Simulation summary

formula  space group  theory  result
Ag$_{4}$Al  I4/m  r2SCAN  average atomic basin volume of silver from Bader analysis 18.0 Å³; average atomic basin volume of aluminum from Bader analysis 11.9 Å³
CuPS$_{5}$Ti  P$\bar{1}$  r2SCAN+rVV10  Cu 3d PDOS per atom integrated over occupied states 9.6; mean energy of the filled copper 3d states measured from the valence band edge -2.13 eV; Ti 3d PDOS per atom integrated over occupied states 2.7; mean energy of the filled titanium 3d states measured from the valence band edge -2.89 eV; P 3p PDOS per atom integrated over occupied states 2.8; S 3p PDOS per atom integrated over occupied states 4.5